| Crystal | System | Theory | Remark | E_rem, lowest value among the sites found, any ligands sourced from the surface [eV] |
|---|---|---|---|---|
| H-passivated Ge(110) slab, one H per top Ge atom, with 2.2 HCl per square nanometre adsorbed on it | removal of one surface atom as GeCl2(g), 1.36 nm² cell | rev-vdW-DF2//r2SCAN+rVV10 | not checked against measurements; a rebuilt layer, which a real surface needn't reach; an upper bound | 2.77 |
| Si(100) 2×1 with both atoms of every dimer bearing one H, after 5.1 HF per nm² have adsorbed | removal of one surface atom as SiF3(g), 1.18 nm² cell | RPBE//r2SCAN+rVV10 | not checked against measurements; a rebuilt layer, which a real surface needn't reach; an upper bound | 2.63 |